ωB97M-V/SMD//B3LYP-D4 run on the aqueous cleavage of the Ge-O bond of GeF3-OGe(OH)3 (a cluster model of GeO2) by HF2⁻, 3 further explicit waters, etchant at 1 mol/L, associative path (remark: this method missed its lab check; no saddle was found, so a constrained structure stands in for it) finished: TS1 electronic energy relative to infinitely separated reactants (Ge-F bond forming, H transferring) = -52.3 kJ mol⁻¹
ωB97M-V/SMD//B3LYP-D4 run on Ge–H bond cleavage by H2O in the Ge(SiH3)2F–H cluster model of SiGe in aqueous solution, pure water, 3 explicit water molecules added, via the associative pathway (remark: this method missed its lab check; no saddle was found, so a constrained structure stands in for it) finished: ΔE‡_el (separated reactants → TS1, Ge-O bond formation) = -19.4 kJ mol⁻¹
ωB97M-V/SMD//B3LYP-D4 run on the aqueous cleavage of the Si-N bond of SiF3-NH2 (a cluster model of silicon nitride) by water (helped by H3PO4), 3 further explicit waters, etchant at 1 mol/L, associative path (remark: this method missed its lab check; no saddle was found, so a constrained structure stands in for it) finished: ΔE‡_el (separated reactants → TS1, Si-O bond formation) = -24.2 kJ mol⁻¹
ωB97M-V/SMD//B3LYP-D4 run on rupture of the Ge–H bond in GeH2(GeH3)-H (a cluster representing germanium) on reaction with OH⁻ in aqueous medium, with 3 extra water molecules treated explicitly, 1 mol L⁻¹ etchant, direct pathway involving no adduct (remark: this method missed its lab check; no saddle was found, so a constrained structure stands in for it) finished: electronic energy of the first transition state relative to the separated reactants (Ge-O forms, Ge-H breaks and H transfer) = 71.0 kJ/mol